- Bi2STeSe (P2/m): r2SCAN+rVV10 electron effective mass 0.13 electron masses
- Sn2Zr6O (Fm-3m): DFT (r2SCAN) formation energy -0.91 eV per atom
- BaMgPH (P63mc): PET-OMat-S+D3(BJ) (machine-learned potential) bulk modulus 44 GPa
- SnAuNi2 (Fm-3m): PBEsol+SOC calculated band gap 0.00 eV
- WBaF6 (Fm-3m), [001] axis strained uniaxially by +1%: DFT (r2SCAN) (remark: doubtful: the average over energy may be far from the value at the Fermi level itself, and can even change the other way) density of states within about 0.2 eV of the Fermi level 1.969 states/eV per atom
- GaRh2CaSi (I4mm), at p = 5 GPa: OFR2 density of states within about 0.2 eV of the Fermi level 0.408 states/eV per atom
- Sc3S4 (C2/m): r2SCAN+SOC density of states within about 0.4 eV of the Fermi level 0.301 states/eV per atom
- NbW2Si6 (Fmmm): r2SCAN+SOC density of states within about 0.2 eV of the Fermi level 0.257 states/eV per atom